Computed values

PbO (Aem2) was studied in r²SCAN+rVV10, where its density equals 9.72 g/cm³, its E_compound − E_competing phases equals 17 meV per atom and its atomization energy per atom equals 4.23 eV per atom. As measured, PbO (phase not stated) has a density of 9.5 g/cm³ (given as relative density) and a cohesive energy of 662 kJ/mol (heats of formation).
Within r²SCAN, orthorhombic PdCu4AgAu6 (Pmmm) is found to have a density of 14.96 g/cm³, an E_compound − E_competing phases of -1 meV per atom, an atomization energy per atom of 3.68 eV per atom and an electronic DOS g(E_F) of 0.23 per eV per atom.
Within r²SCAN, hexagonal Ti3AuGa2C2 (P63/mmc) is found to have a density of 7.67 g/cm³, an E_compound − E_competing phases of 59 meV per atom, an atomization energy per atom of 5.48 eV per atom and an electronic DOS g(E_F) of 0.34 per eV per atom.
Within r²SCAN+rVV10, cubic Mn4GaSe4S4 (F-43m) is found to have a density of 4.62 g/cm³, an E_compound − E_competing phases of 52 meV per atom and an atomization energy per atom of 3.85 eV per atom.
Within r²SCAN+rVV10, tetragonal Cs2(SH)(SeH) (P42/m) is found to have a density of 3.96 g/cm³, an E_compound − E_competing phases of 3 meV per atom and an atomization energy per atom of 2.93 eV per atom.
orthorhombic CsAgHfTe3 (Cmcm) was studied in r²SCAN+rVV10, where its density equals 6.76 g/cm³, its E_compound − E_competing phases equals 38 meV per atom and its atomization energy per atom equals 3.92 eV per atom.
orthorhombic CsAuC8 (Pmmm) was studied in r²SCAN+rVV10, where its density equals 4.91 g/cm³, its atomization energy per atom equals 6.63 eV per atom and its electronic DOS g(E_F) equals 0.04 per eV per atom.
Within r²SCAN+rVV10, orthorhombic Li3I2Br (Cmc21) is found to have a density of 3.34 g/cm³, an E_compound − E_competing phases of 8 meV per atom and an atomization energy per atom of 3.02 eV per atom.
Within r²SCAN, Ba2CeRuO6 (Fm-3m) is found to have a density of 6.77 g/cm³, an E_compound − E_competing phases of -9 meV per atom and an atomization energy per atom of 5.89 eV per atom.
monoclinic CrNb5Se8 (Pm) was studied in r²SCAN, where its density equals 6.22 g/cm³, its E_compound − E_competing phases equals 56 meV per atom, its atomization energy per atom equals 4.94 eV per atom and its electronic DOS g(E_F) equals 0.38 per eV per atom.
triclinic Tl2ReTc3O16 (P1) was studied in r²SCAN+rVV10, where its density equals 5.57 g/cm³, its E_compound − E_competing phases equals 29 meV per atom and its atomization energy per atom equals 4.95 eV per atom.
β-tellurium dioxide (Pbca) was studied in r²SCAN+D4, where its density equals 5.73 g/cm³ and its E_compound − E_competing phases equals -59 meV per atom. When it is measured, the density is 5.91 g/cm³ (orthorhombic, 273 K).
Cu3S2 (R3m) was studied in GGA-PBEsol, where its density equals 5.58 g/cm³, its E_compound − E_competing phases equals 36 meV per atom and its electronic DOS g(E_F) equals 0.57 per eV per atom.
Within r²SCAN, Zr8C5O4 (Immm) is found to have a density of 6.33 g/cm³, an E_compound − E_competing phases of 33 meV per atom, an atomization energy per atom of 7.52 eV per atom and an electronic DOS g(E_F) of 0.15 per eV per atom.
orthorhombic BiCu2SbSe2S2 (Pmn21) was studied in r²SCAN+D4, where its density equals 6.24 g/cm³ and its E_compound − E_competing phases equals 40 meV per atom.
monoclinic B11C12N9 (Pm) was studied in r²SCAN, where its density equals 2.16 g/cm³, its E_compound − E_competing phases equals 76 meV per atom, its atomization energy per atom equals 7.04 eV per atom and its electronic DOS g(E_F) equals 0.06 per eV per atom.
monoclinic LiRu16Zn2Al (C2/m) was studied in r²SCAN, where its density equals 10.90 g/cm³, its E_compound − E_competing phases equals 76 meV per atom, its atomization energy per atom equals 5.48 eV per atom and its electronic DOS g(E_F) equals 0.64 per eV per atom.
Within r²SCAN, MoCrAl3Si (Pc) is found to have a density of 4.91 g/cm³, an E_compound − E_competing phases of 88 meV per atom, an atomization energy per atom of 4.33 eV per atom and an electronic DOS g(E_F) of 0.33 per eV per atom.
Within r²SCAN, tetragonal TiTaPt2 (P4/mmm) (no spin) is found to have a density of 16.40 g/cm³, an atomization energy per atom of 6.80 eV per atom and an electronic DOS g(E_F) of 0.758 per eV per atom.
Within r²SCAN+rVV10, tetragonal PdPtS2 (P42/m) is found to have a density of 8.89 g/cm³, an E_compound − E_competing phases of 5 meV per atom and an atomization energy per atom of 4.67 eV per atom.
Within r²SCAN, Ta2NiRh2Ir3 (P-4m2) is found to have a density of 17.50 g/cm³, an E_compound − E_competing phases of 4 meV per atom, an atomization energy per atom of 7.26 eV per atom and an electronic DOS g(E_F) of 0.45 per eV per atom.
Within r²SCAN, tetragonal Co8Au (I4/mmm) is found to have a density of 10.65 g/cm³, an E_compound − E_competing phases of 91 meV per atom, an atomization energy per atom of 4.49 eV per atom and an electronic DOS g(E_F) of 0.64 per eV per atom.
rhombohedral Co3NiAlSi3 (R3) was studied in r²SCAN, where its density equals 6.61 g/cm³, its E_compound − E_competing phases equals 26 meV per atom, its atomization energy per atom equals 5.06 eV per atom and its electronic DOS g(E_F) equals 0.12 per eV per atom.
Within r²SCAN, triclinic Sr15Co2Sc2Ti6O35 (P1) is found to have a density of 5.06 g/cm³, an E_compound − E_competing phases of 15 meV per atom and an atomization energy per atom of 5.96 eV per atom.
monoclinic CuNbO4 (P2/c) was studied in r²SCAN, where its density equals 5.80 g/cm³, its E_compound − E_competing phases equals 73 meV per atom and its atomization energy per atom equals 5.49 eV per atom.
Th2CN (R-3m) was studied in HSE, where its density equals 11.20 g/cm³ and its E_compound − E_competing phases equals -4 meV per atom.
Ti2Ta2C2Bi (P63/mmc) was studied in r²SCAN, where its density equals 11.06 g/cm³, its E_compound − E_competing phases equals 77 meV per atom, its atomization energy per atom equals 6.72 eV per atom and its electronic DOS g(E_F) equals 0.52 per eV per atom.
Within r²SCAN+rVV10, tetragonal Cu4TiS4 (I-42m) is found to have a density of 4.68 g/cm³, an E_compound − E_competing phases of -39 meV per atom and an atomization energy per atom of 4.47 eV per atom.
Within r²SCAN, ZrTa2C3 (C2/m) is found to have a density of 11.60 g/cm³, an E_compound − E_competing phases of 0 meV per atom, an atomization energy per atom of 8.23 eV per atom and an electronic DOS g(E_F) of 0.26 per eV per atom.
orthorhombic Fe2PtB (Cmcm) was studied in r²SCAN, where its density equals 11.74 g/cm³, its E_compound − E_competing phases equals 79 meV per atom, its atomization energy per atom equals 5.51 eV per atom and its electronic DOS g(E_F) equals 0.46 per eV per atom.
tetragonal BaLaPd4GeSi3 (P4/nmm) was studied in r²SCAN, where its density equals 7.09 g/cm³, its E_compound − E_competing phases equals 33 meV per atom, its atomization energy per atom equals 4.84 eV per atom and its electronic DOS g(E_F) equals 0.47 per eV per atom.
RhVO4 (P21) was studied in r²SCAN+U, where its density equals 5.95 g/cm³ and its E_compound − E_competing phases equals -22 meV per atom.